Calculated properties

trigonal TaNiGa (#157), Ge_Ga, 1 out of 9 by HISS → average DOS within approximately ±0.4 eV of the Fermi level 0.323 states/eV per atom
β-Mn-type Mo3Al2C, P_C, 1 out of 4 by MS0 → average DOS within approximately ±0.4 eV of the Fermi level 0.636 states/eV per atom
rhombohedral Hf3VTe8 (#166) by r²SCAN+D3(BJ) (remark: doubtful) → average DOS within approximately ±0.4 eV of the Fermi level 0.505 states/eV per atom, largest local spin magnetic moment μ_spin 0.000 Bohr magnetons
orthorhombic ZrCuSn (#62) by optB86b-vdW → average DOS within approximately ±0.4 eV of the Fermi level 0.469 states/eV per atom
rhombohedral MgScAu4Al2 (#166), v_Au⁰ (next to 4 Al, 6 Au, 3 Mg and 1 Sc), calculated in a cell of 32 atoms by DFT (r2SCAN) → average DOS within approximately ±0.4 eV of the Fermi level 0.388 states/eV per atom
tetragonal HfRhNi2 (#123), Cu_Rh, 1 out of 8 by DFT (PBEsol) → average DOS within approximately ±0.4 eV of the Fermi level 0.768 states/eV per atom, largest local spin magnetic moment μ_spin 0.000 Bohr magnetons
Pd3PtSi8 (C2/m) by AM05 (remark: doubtful: the k-mesh, or the interpolation on it, may be too coarse) → average DOS within approximately ±0.4 eV of the Fermi level 0.332 states/eV per atom
tetragonal NbIr8 (#139) by DFT (r2SCAN) → average DOS within approximately ±0.4 eV of the Fermi level 0.873 states/eV per atom
tetragonal Y2PdAg (#123) by HISS → average DOS within approximately ±0.4 eV of the Fermi level 0.554 states/eV per atom
Sr6RhGa2 (P31m), neutral Ga vacancy, 27-atom cell by hybrid DFT (HSE06) → average DOS within approximately ±0.4 eV of the Fermi level 0.591 states/eV per atom
tetragonal Cu2SiTe4 (#121) by r²SCAN+SOC → average DOS within approximately ±0.4 eV of the Fermi level 0.574 states/eV per atom
orthorhombic Ta3MoW4B4 (#38) by DFT (PBEsol) → average DOS within approximately ±0.4 eV of the Fermi level 0.421 states/eV per atom, formation energy referenced to the P4/mbm phases of TaWB and MoWB -5.023 meV atom⁻¹